Calculated properties

| compound | symmetry | case | method | mean distance to the nearest neighbour [Å] | distance between the film's outermost nuclei [Å] | shortest distance between two atoms [Å] |
|---|---|---|---|---|---|---|
| Ca3Ir2B (100) | No. 15 | 13.4 Å thick film | r2SCAN meta-GGA | 2.306 | 12.10 | 1.889 |
| TiGa (001) | No. 141 | 14.4 Å thick film | r2SCAN meta-GGA | 2.586 | 11.88 | 2.479 |
| TiPdGe | P63mc | (11-20) surface, 6.3 Å film | r2SCAN meta-GGA | 2.536 | 4.901 | 2.495 |
| Cs3NaTe4 (010) | No. 71 | 12.9 Å thick film | r2SCAN meta-GGA | 3.165 | 11.85 | 2.781 |
| brookite TiO2 | Pbca | (010) surface, 4.6 Å film | r2SCAN meta-GGA | 1.826 | 3.939 | 1.810 |
| Cd2SnS2Se (11-20) | No. 156 | 7.9 Å thick film | r2SCAN meta-GGA | 2.587 | 7.087 | 2.504 |
| Li2ZnSi (110) | No. 216 | 8.5 Å thick film | GGA-PBEsol | 2.501 | 7.887 | 2.421 |
| V7Cr (100) | No. 139 | 8.3 Å thick film | r2SCAN meta-GGA | 2.431 | 6.189 | 2.376 |
| CaYRh2 (110) | No. 123 | 4.8 Å thick film | r2SCAN meta-GGA | 2.730 | 2.768 | 2.673 |
| Cd3Se2Te | Cc | (010) surface, 3.8 Å film | HSE06 hybrid DFT | 2.616 | 2.364 | 2.584 |
| Sc8Te (10-10) | No. 189 | 7.2 Å thick film | r2SCAN meta-GGA | 3.002 | 5.412 | 2.885 |
| Ti3TaAl2C2 (11-20) | No. 156 | 6.1 Å thick film | r2SCAN meta-GGA | 2.212 | 4.640 | 1.983 |